{"formula": "MoO3-II", "sg": "P21/m", "case": "neutral V_Mo center, O-rich limit, 32-atom supercell", "xc": "DFT (r2SCAN)", "remark": "doubtful: it includes the strain energy of another functional's geometry", "E_form [eV]": 3.19}
{"formula": "monoclinic TaNbRu6", "sg": "C2/m", "case": "neutral V_Ru center (next to 1 Nb, 8 Ru and 3 Ta), vs. pure elements, 32 atoms/cell", "xc": "SevenNet-l3i5 (machine-learned potential)", "E_form [eV]": 1.54}
{"formula": "trigonal Ga2AlP2As", "sg": "P3m1", "case": "neutral Al_i center, vs. pure elements, 24 atoms/cell", "xc": "SevenNet-l3i5 (machine-learned potential)", "E_form [eV]": 2.35}
{"formula": "NbWSe2Te2", "sg": "P-6m2", "case": "neutral Cu interstitial, 24-atom cell, from the pure elements", "xc": "DFT (LDA)", "remark": "doubtful: it includes the strain energy of another functional's geometry", "E_form [eV]": -0.24}
{"formula": "monoclinic AlGa3B2P6", "sg": "Pm", "case": "neutral P_Ga center (site 3 of 3), vs. pure elements, 24 atoms/cell", "xc": "MACE-MPA-0 (machine-learned potential)", "E_form [eV]": 1.10}
{"formula": "hexagonal Na6GeSe", "sg": "P-6m2", "case": "neutral V_Na center (9-fold site), vs. pure elements, 24 atoms/cell", "xc": "SevenNet-0 (machine-learned potential)", "E_form [eV]": 0.81}
{"formula": "trigonal Al4In7GaN12", "sg": "P3m1", "case": "neutral Ga_In center (site 1 of 3), vs. pure elements, 24 atoms/cell", "xc": "MACE-MPA-0+D3(BJ) (machine-learned potential)", "E_form [eV]": -1.24}
{"formula": "tetragonal BiF5", "sg": "I4/m", "case": "neutral V_Bi center, Bi-rich limit, 24-atom supercell", "xc": "PBE+D3(BJ)", "E_form [eV]": 11.57}
{"formula": "ilmenite-type MgGeO3", "case": "neutral V_O center, vs. pure elements, 40 atoms/cell", "xc": "MACE-MPA-0 (machine-learned potential)", "E_form [eV]": 5.15}
{"formula": "orthorhombic Ba3SnTi2O9", "sg": "Cmm2", "case": "neutral V_Ba center (site 2 of 2), vs. pure elements, 30 atoms/cell", "xc": "DFT (PBEsol)", "remark": "doubtful", "E_form [eV]": 9.09}
{"formula": "InAlPAs", "sg": "Cc", "case": "neutral Al-on-As antisite, 32-atom cell, from the pure elements", "xc": "SevenNet-l3i5 (machine-learned potential)", "E_form [eV]": 2.25}
{"formula": "rhombohedral Ge3Si3N8", "sg": "R-3m", "case": "neutral Li_i center, vs. pure elements, 28 atoms/cell", "xc": "PBE+D3(BJ)", "remark": "doubtful: it includes the strain energy of another functional's geometry", "E_form [eV]": 2.37}
{"formula": "monoclinic InGaAl4N6", "sg": "Cm", "case": "neutral V_Al center (site 1 of 4), vs. pure elements, 24 atoms/cell", "xc": "SevenNet-l3i5 (machine-learned potential)", "E_form [eV]": 9.48}
{"formula": "tetragonal MgZnO2", "sg": "P4/mmm", "case": "neutral V_O center (next to 2 Mg and 4 Zn), vs. pure elements, 32 atoms/cell", "xc": "MACE-MPA-0 (machine-learned potential)", "E_form [eV]": 5.27}
{"formula": "monoclinic PtPdTe4", "sg": "P2/m", "case": "neutral Pt_i center, vs. pure elements, 24 atoms/cell", "xc": "MACE-MPA-0 (machine-learned potential)", "E_form [eV]": 0.01}
{"formula": "AlGa3P4", "sg": "P-43m", "case": "neutral P-on-Ga antisite, 32-atom cell, from the pure elements", "xc": "SCAN", "remark": "doubtful: it includes the strain energy of another functional's geometry", "E_form [eV]": 3.12}
{"formula": "GaAl2As3", "sg": "Imm2", "case": "neutral Li interstitial, 30-atom cell, from the pure elements", "xc": "PBE+D3(BJ)", "remark": "doubtful: it includes the strain energy of another functional's geometry", "E_form [eV]": 0.25}
{"formula": "wurtzite-derived β-CuGaO2", "case": "neutral V_Ga center, vs. pure elements, 32 atoms/cell", "xc": "MACE-MPA-0 (machine-learned potential)", "E_form [eV]": 2.93}
{"formula": "tetragonal SrAg2Si2", "sg": "I4/mmm", "case": "neutral V_Si center, vs. pure elements, 25 atoms/cell", "xc": "DFT (PBEsol)", "E_form [eV]": 1.68}
{"formula": "trigonal WZr3S2Se6", "sg": "P3m1", "case": "neutral V_Se center (site 3 of 6), vs. pure elements, 36 atoms/cell", "xc": "rVV10", "E_form [eV]": 2.29}
{"formula": "triclinic In4GaAlP6", "sg": "P1", "case": "neutral Ga_In center (site 2 of 4), vs. pure elements, 36 atoms/cell", "xc": "DFT (PBEsol)", "E_form [eV]": -0.33}
{"formula": "orthorhombic PtGe2", "sg": "Pnnm", "case": "neutral V_Pt center, Ge-rich limit, 24-atom supercell", "xc": "DFT (PBEsol)", "E_form [eV]": 1.34}
{"formula": "TaNb3C4", "sg": "Pm-3m", "case": "neutral Ta vacancy, 32-atom cell, from the pure elements", "xc": "DFT (PBE)", "E_form [eV]": 4.65}
{"formula": "hexagonal TaNbW2Se8", "sg": "P-6m2", "case": "neutral V_Se center (site 4 of 4), vs. pure elements, 36 atoms/cell", "xc": "SevenNet-l3i5 (machine-learned potential)", "remark": "doubtful: it includes the strain energy of another functional's geometry", "E_form [eV]": 1.83}